crystal  space group  system  theory  remark  result  measured
EuPdGe3  I4mm  -  r2SCAN  -  volume per atom 20 Å3/atom  -
Ti5CN4  I4/mmm  (001) surface, film 10.6 angstroms in thickness  LDA  doubtful: it includes the strain energy of another functional's geometry  specific surface energy 1.9 J m-2  -
Ca2Sb2O7  Imma  Se-on-O substitution (SeO) (2-fold site), 1-in-28 replacement  PBEsol  -  calculated max. energy gap near EF 1.278 eV; calculated energy gap between occupied and unoccupied states 1.278 eV  undoped Ca2Sb2O7 (Imma): band gap = 4.02 eV
Ti2Mo6Al  C2/m  -  r2SCAN  -  minimum distance between any two atoms 2.567 Å  -
CuTa2O6  P-1  Ti-on-Ta substitution (TiTa), 1-in-8 replacement  HISS  not the ground state  calculated energy gap between occupied and unoccupied states 2.652 eV; total spin moment per cell 3 μB; largest atomic spin magnetic moment 0.806 μB  -
Co7Ge3  C2/m  (100) surface, 12.0 Å film  HSE06  -  D(E) averaged from about 0.2 eV below to about 0.2 eV above EF 0.233 states/eV per atom; spin polarisation of the electronic states near the Fermi level 0.02 %; largest atomic spin magnetic moment 2.099 μB  -
Ba2Sn3S8  C2/m  neutral S monovacancy (VS) (site 1 of 3), 26-atom cell, μi = μi(pure element)  PBEsol  -  formation energy E_f 1.7 eV  -
B11 TiAg  P4/nmm  Y-on-Ti substitution (YTi), 1-in-16 replacement  MS1  -  D(E) averaged from about 0.4 eV below to about 0.4 eV above EF 0.527 states/eV per atom  -
ZrVSe4  P21  (001) surface, film 13.1 angstroms in thickness  r2SCAN  -  magnetic moment per atom 0.2 μB per atom  -
Ti2Cr  I4/mmm  -  r2SCAN  -  lattice constant a 3.071 Å; cell length c 9.613 Å; ρ 5.412 g/cm^3; mean nearest-neighbour (NN) spacing 2.586 Å; minimum distance between any two atoms 2.586 Å  -
Fr2Te3  Cc  Bi substituting for Te (5-fold site), 1 in 18  TM  -  calculated max. energy gap near EF 0.432 eV  -
MgVRu2  P4/mmm  (110) surface, film 8.4 angstroms in thickness  HISS  -  work function Φ 4.5 eV  -
Ni3GeSe4  I-42m  -  MACE-MPA-0 (machine-learned potential)  -  lowest Γ-point phonon frequency excluding acoustic modes (imaginary reported as negative) 51.48 cm^-1  -
Sr2CuCrO3S  P4/nmm  (100) surface, film 3.9 angstroms in thickness  PET-OMat-S (machine-learned potential)  -  specific surface energy 0.8 J m-2  -
CsAgAu2Se2  C2/m  neutral Ag vacancy, 36-atom cell, from the pure elements  HSE06  doubtful: it includes the strain energy of another functional's geometry  formation energy E_f 1.4 eV  -
In2AlNP2  Imm2  (010) surface, film 3.9 angstroms in thickness  HISS  -  calculated VBM–CBM gap 1.7 eV  -
In3Ga5Se5S3  P3m1  As-on-Se substitution (AsSe) (site 5 of 5), 1-in-15 replacement  r2SCAN+D3(BJ)  doubtful  calculated max. energy gap near EF 0.886 eV  -
TiVInC  P63mc  -  r2SCAN+D3(BJ)-ATM  doubtful: a missing or small moment may come from starting with too little spin, or none  D(E) averaged from about 0.4 eV below to about 0.4 eV above EF 0.554 states/eV per atom  -
α-TeVO4  -  (001) surface, film 12.1 angstroms in thickness  r2SCAN  -  magnetic moment per atom 0.2 μB per atom  -
Y2Ni2Se  R-3m  -  r2SCAN+rVV10  -  D(E) averaged from about 0.2 eV below to about 0.2 eV above EF 0.638 states/eV per atom; spin polarisation of the electronic states near the Fermi level -32.59 %; largest atomic spin magnetic moment 0.360 μB  -
Cd2ZnSeTe2  I-4m2  (100) surface, 11.0 Å film  TASK  -  ionization energy 5.5 eV  -
Bi2Se3  R-3c  Ti-on-Bi substitution (TiBi), 1-in-12 replacement  r2SCAN  -  lattice constant a 7.329 Å; cell length c 19.63 Å; average distance from the dopant site to its 6 nearest neighbors 2.656 Å; volumetric strain based on volume per atom -3.297 %  -
Mg2BrI3  Pm  2D sheet, 2-layer-thick film  HSE06+D3  -  mean nearest-neighbour (NN) spacing 2.806 Å; thickness t measured between outermost atomic centres 10.43 Å; average layer spacing d_avg 7.026 Å  -
Si  P21/m  (001) surface, slab thickness 15.7 Å, H-passivated  HSE06  -  slab thickness between the outermost non-H nuclei 14.18 Å; smallest separation between two non-hydrogen atoms 2.279 Å  -
LaPdIn2  -  (001) film, about 11 Å thick, with Cd for the outermost In  HISS  -  work function Φ 3.9 eV  -
In4GaPSb4  Cm  -  PBEsol  -  calculated VBM–CBM gap 0.0 eV  -
Sc4AgZn  P4/mmm  (110) surface, 9.2 Å film  r2SCAN  -  specific surface energy 1.2 J m-2  -
Ca5Au4In  P4/mmm  (101) surface, film 10.5 angstroms in thickness  PBEsol  -  mean nearest-neighbour (NN) spacing 3.009 Å; distance between the top and bottom atomic planes of the slab 9.795 Å; minimum distance between any two atoms 2.859 Å  -
GdCuO2  -  thin film exposing the (11-20) face, ≈7-Å-thick layer with the outermost Gd substituted by Ga, indices in the ordered crystal's lattice basis  r2SCAN  -  electron affinity (EA) 3.5 eV  -
CsCuBr3  I4/mmm  neutral Br monovacancy (VBr) (site 1 of 2), 30-atom supercell  HISS  doubtful  total spin moment per cell 1 μB  -
Sc8As4SbPSe2  C2/m  -  r2SCAN  -  ρ 4.805 g/cm^3; mean nearest-neighbour (NN) spacing 2.723 Å; lattice constant a 13.50 Å; b-axis lattice constant 7.800 Å; cell length c 7.796 Å; β (conventional cell) 125.3 degrees  -
Zn5S2SeTe2  R3m  (11-20) surface, film 6.0 angstroms in thickness  PBEsol  -  electron affinity (EA) 3.5 eV  -